Simulation summary

We ran ωB97M-V without VV10//ωB97X-D3(BJ) on gaseous BrO2 (name: bromine dioxide) (remark: not checked against measurements) and found that its mean static electronic polarizability ⟨α⟩ is 5.04 Å³.
When gaseous CoCp(CO)2 (name: dicarbonyl(cyclopentadienyl)cobalt) is calculated with ωB97M-V without VV10//ωB97X-D3(BJ) (remark: not checked against measurements), the mean static electronic polarizability ⟨α⟩ is 16.0 Å³.